[r2SCAN+rVV10 with HSE06 band edges] I-42d CdGeAs2(101) on P63/m Si3N4(11-20): valence band offset Ev(CdGeAs2) − Ev(Si3N4) = 0.64 eV, conduction band offset Ec(CdGeAs2) − Ec(Si3N4) = -4.69 eV
[r2SCAN+rVV10 with HSE06 band edges] SiC(110) [F-43m] on a Si(110) substrate: valence band offset Ev(SiC) − Ev(Si) = -1.44 eV, conduction band offset Ec(SiC) − Ec(Si) = -0.33 eV; vs lab value: the interface of Si with SiC (amorphous): valence band offset 0.6 eV (in size, film, both layers hydrogenated amorphous, stoichiometric SiC, approximate, XPS)
[r2SCAN+rVV10] CuZn(110) coating on orthorhombic perovskite-type LaInO3(100) (remark: this method failed a lab check: a work of adhesion's change between two substrates): separation work = 1.23 J m-2, min(W_sep, 2γ_metal) = 1.23 J m-2, equilibrium wetting angle θeq = 104 °
[r2SCAN with HSE06's opening] amorphous SiO2/largely crystalline HfO2 with a mixed oxide layer of 50% Po and 50% Ti (remark: a learned potential made the glass): calculated slab band gap = 3.773 eV
[HSE06 + spin-orbit coupling] Al0.625Ga0.375P–GaAs0.3125P0.6875 heterointerface, strained to Al0.625Ga0.375P (110): conduction band offset Ec(GaAs0.3125P0.6875) − Ec(Al0.625Ga0.375P) = 0.348 eV, valence band offset Ev(Al0.625Ga0.375P) − Ev(GaAs0.3125P0.6875) = -0.642 eV, calculated band gap Eg of Al0.625Ga0.375P = 2.237 eV, calculated band gap Eg of GaAs0.3125P0.6875 = 1.944 eV
[HSE06 + spin-orbit coupling] In0.6875Ga0.3125As–InAs0.375P0.625 heterointerface, strained to InP (001): conduction band offset Ec(InAs0.375P0.625) − Ec(In0.6875Ga0.3125As) = 0.232 eV, valence band offset Ev(In0.6875Ga0.3125As) − Ev(InAs0.375P0.625) = 0.246 eV, calculated band gap Eg of In0.6875Ga0.3125As = 0.477 eV, calculated band gap Eg of InAs0.375P0.625 = 0.956 eV
[r2SCAN+rVV10] film of Ti2AlN(0001) on Ba3V2O8(0001): shortest film–substrate distance = 2.03 Å, interfacial dipole = 4.36 eV
[r2SCAN with HSE06 band edges] PtIn2 on 4H-SiC(000-1) (remark: this method failed its lab check): Schottky barrier height for electrons = 1.64 eV, Schottky barrier height for holes = 1.50 eV
[dielectric-dependent PBE0] 4H-SiC channel with a Lu0.9Si0.1O1.55 dielectric (remark: a learned potential made the glass): calculated dielectric film band gap (Eg) = 5.878 eV
[r2SCAN with HSE06 band edges] PtSi/Si(110) interface, with interfacial Bi (remark: this method failed its lab check): Schottky barrier height for electrons = 0.59 eV, Schottky barrier height for holes = 0.53 eV
[r2SCAN+rVV10] film of Sr3P2O8(0001) on Y2MoO6(110): ideal work of separation (W_sep) = 0.62 J m-2, shortest film–substrate distance = 2.22 Å, interfacial dipole = -2.88 eV
[r2SCAN+rVV10 with HSE06 band edges] In(110)/Sr3SiO5(101) (remark: this method failed a lab check: a barrier's change between two metals on one substrate): Schottky barrier height for electrons = 2.73 eV, Schottky barrier height for holes = 2.88 eV
[HSE06 + spin-orbit coupling] Si0.6875Ge0.3125–Si0.84375Ge0.15625 heterointerface, strained to Si0.5Ge0.5 (001): conduction band offset Ec(Si0.84375Ge0.15625) − Ec(Si0.6875Ge0.3125) = -0.125 eV, valence band offset Ev(Si0.6875Ge0.3125) − Ev(Si0.84375Ge0.15625) = 0.081 eV, calculated band gap Eg of Si0.6875Ge0.3125 = 0.893 eV, calculated band gap Eg of Si0.84375Ge0.15625 = 0.849 eV
[r2SCAN+rVV10 with HSE06 band edges] Co2FeAl(100)/InGaN2(100) [wurtzite (11-20)] (remark: this method failed a lab check: a barrier's change between two metals on one substrate): Schottky barrier height for electrons = -0.17 eV, Schottky barrier height for holes = 1.76 eV
[r2SCAN with HSE06 band edges] ZrO2 with a crystalline HfWN2 overlayer, interfacial oxygen 2 nm⁻² (remark: a learned potential made the glass; doubtful): Schottky barrier height for holes = 4.089 eV
[r2SCAN+rVV10] film of Nb2AlC(10-10) on NbO2(100): shortest film–substrate distance = 1.93 Å, interfacial dipole = 0.44 eV